DFT results

- Ti2Fe2Rh2SiAl in P-4m2: AM05 net magnetic moment μ 0.11 Bohr magnetons per atom
- ZnCoTi2 in P4/mmm, tetragonal: PET-OMat-S (machine-learned potential) elastic tensor component C44 35.02 GPa, Poisson's ratio (Voigt–Reuss–Hill average) 0.382, polycrystalline longitudinal sound velocity 5.307 km s⁻¹, speed of sound (shear waves, polycrystal) 2.319 km s⁻¹, elastic-constant Debye temperature TD 320.8 K